Computed values

c-silicon, V_{Si}–Te_{Si} center, charge -1, spin 1/2, about Cs symmetry, nucleus: Si with 3 Si at 2.36 to 2.40 Å, with the most spin, mean of 2 alike / DD-PBE0 on HSE06 geometries / net spin on the atom (in its Voronoi cell) 0.223 electrons
gaseous MnO⁻, quintet, anion of: manganese monoxide / PBE0-D3(BJ)//ωB97X-D3(BJ) / electronic energy of the septet relative to the quintet 0.09 eV
Li2Sr3 [P4_2/mnm], after r2SCAN structural relaxation / LAK + Boltzmann transport with a constant relaxation time (remark: the same calculation in r2SCAN missed its lab check on Hall coefficients for a constant mean free path; the structure isn't fully relaxed; the mean Hall coefficient's sign depends on the scattering that is assumed) / ordinary weak-field Hall coefficient at 295 K (negative if electron-like) (field along a) 5.02 ×10⁻¹⁰ m³/C / ordinary weak-field Hall coefficient at 295 K (negative if electron-like) (field along c) -11.8 ×10⁻¹⁰ m³/C / ordinary weak-field Hall coefficient at 295 K (negative if electron-like) (averaged over directions) -0.599 ×10⁻¹⁰ m³/C
non-crystalline SiO2 of normal mass density from a bond-switching simulation, one CH4 molecule / transition-state theory on r2SCAN on r2SCAN+rVV10 geometries (remark: not checked against measurements; the glass is a bond-switching model; uncertain by an order of magnitude or more; a real film may be far more permeable) / log10 of the permeability in mol/(m s Pa) (dilute gas, 25 °C, median over 5 cells) -45.0 / log10 of the permeability in mol/(m s Pa) (dilute gas, 200 °C, median over 5 cells) -34.0 / log10 of the permeability in mol/(m s Pa) (dilute gas, 400 °C, median over 5 cells) -28.4 / log10 of the permeability in mol/(m s Pa) (dilute gas, 900 °C, median over 5 cells) -22.7
monoclinic hafnia, F_{O} center, charge 0, spin 1/2, on the O site with 3 Hf at a mean 2.08 Å, about C1 symmetry, nucleus: F with 3 Hf at 2.18 to 2.26 Å and 1 O at 2.48 Å, part of the defect, 2.21 Å from the atom with the most spin / PBEsol on HSE06 geometries / net spin on the atom (in its Voronoi cell) 0.009 electrons
polar orthorhombic (Pca21) Hf0.5Zr0.5O2 with Gd on 6.25% of the cation sites and compensating vacancies on 1.56% of the O sites, mechanically free, single Hf15Zr15Gd2O63 SQS, monodomain, long axis as 1, polarization as 3, sign of P taken from the fluorite reference / r2SCAN+rVV10 (remark: not checked against measurements) / elastic constant C11 371 GPa / elastic constant C22 380 GPa / elastic constant C33 373 GPa / elastic constant C23 124 GPa / elastic constant C13 115 GPa / elastic constant C12 148 GPa
InGaZnO4 (amorphous, low density, 5.53 g/cm³), Ga atom (bonded to 4 O; 3.40 Å from the defect) at interstitial H (charge -1; as H on metal; nearest metals In at 1.8 Å, In at 2.0 Å, In at 3.3 Å, Zn at 3.4 Å and Ga at 3.4 Å) / DFT (r2SCAN) (remark: not checked against measurements; a learned potential made the glass; usually not the lowest form at this charge; without the cell's charged background, about 0.2 eV higher per unit of positive charge; with the core hole its sign may differ) / initial-state Ga 1s binding-energy shift (relative to its element's mean in the defect-free film) -0.54 eV / initial-state Ga 1s binding-energy shift (relative to the same atom without the defect) -0.18 eV
AlH2(N(CH3)3)* → AlH(N(CH3)3)* + H* on Al-terminated Al3Ta(110) / harmonic transition-state theory on RPBE//rev-vdW-DF2 (remark: the saddle is mainly another motion than the bond's breaking) / log10 of the forward rate constant in s⁻¹ (200 °C) 7.1 / log10 of the forward rate constant in s⁻¹ (300 °C) 8.3 / log10 of the forward rate constant in s⁻¹ (400 °C) 9.1
CH3OH* → CH2OH* + H* on Co(0001) / rev-vdW-DF2 / C-H distance in the transition state (breaking bond) 1.52 Å / magnitude of the transition state's imaginary frequency (rigid slab) 937 cm-1 / net Bader charge on the adsorbate in the transition state -0.19 e / zero-point correction to the forward barrier -0.17 eV
the reaction MoCl5* → MoCl4* + Cl* on Mo(110) precovered with 14.3 Zn per nm², 1.12 nm² cell / harmonic transition-state theory on rev-vdW-DF2 (remark: this method missed its lab check on clean surfaces' barriers; may be too fast, as any rise to the separated fragments isn't counted) / log10 of the forward rate constant in s⁻¹ (200 °C) 11.0 / log10 of the forward rate constant in s⁻¹ (300 °C) 11.3 / log10 of the forward rate constant in s⁻¹ (400 °C) 11.5 / log10 of the reaction probability per collision from the gas (300 °C) 0.0
amorphous Si3N4 with 4.3 NH2 and 4.3 NH per nm², reaction N-H* + WOCl4 → N-WOCl3* + HCl, 1.16 nm² cell / HSE06-D3(BJ)//r2SCAN+rVV10 (remark: not checked against measurements; its edge-sharing tetrahedra may be unusually reactive; one patch of a glass that a learned potential made; the slab has a lower form) / reaction energy (from the separated reactants to the adsorbed products) -1.03 eV / reaction energy (from the separated reactants to the separated products) -0.71 eV / reaction energy (from the separated reactants to the separated products, with the surface annealed) -0.88 eV / desorption energy of the gaseous product 0.32 eV
Ru(10-10) with one Ru atom 4.6 Å below the surface replaced by Zn / rev-vdW-DF2 (remark: this method missed its lab check on pure metals) / substitution energy (Zn taken from solid Zn, Ru returned to solid Ru) 0.51 eV
SiHF* → SiH* + F* on Rh(111) / optB88-vdW//rev-vdW-DF2 (remark: the same calculation in rev-vdW-DF2 missed its lab check) / activation barrier from the adsorbed reactant 1.15 eV
gas-phase reaction GaH2(NEtMe) → GaH3 + MeN=CHMe / transition-state theory on CCSD(T)//PBE0-D3(BJ) (remark: not checked against measurements) / log10 of the high-pressure rate constant in s⁻¹ (200 °C) -3.6 / log10 of the high-pressure rate constant in s⁻¹ (300 °C) -0.7 / log10 of the high-pressure rate constant in s⁻¹ (400 °C) 1.4
(111) surface of iridium with 25% of its fcc hollows occupied by oxygen in a 2×2 superstructure, B atom (bonded to 3 Cl, and to O of the surface) of intact adsorbed BCl3, surface coverage 0.98 nm⁻² / PBEsol ΔSCF on r2SCAN+rVV10 geometries (remark: its lab check passed, but had no case like this; partly dissociated, with a bond stretched by over 18%; a bond of the surface opens) / core-level B 1s binding energy (from the Fermi level, calibrated to one measured line) 191.22 eV
clean Cu(111), reaction Hf(NEtMe)4 → C12H31HfN4* + H* (by C-H scission; Hf(NEtMe)4 = tetrakis(ethylmethylamido)hafnium) at a full inhibitor layer of ethanol (bound by EtOH → C2H5O* + ½ H2; 4.7 per nm²), in-plane cell area 1.48 nm², pressure of the gas 10 Pa / transition-state theory on r2SCAN+rVV10 (remark: not checked against measurements; an unconfirmed saddle; assumes that the H is carried off; the inhibitors move aside, over an unknown barrier; with estimated vibrations) / log10 of the net rate per site in s⁻¹, ignoring competing reactions (150 °C) -14.1 / log10 of the net rate per site in s⁻¹, ignoring competing reactions (250 °C) -12.3 / log10 of the net rate per site in s⁻¹, ignoring competing reactions (350 °C) -10.9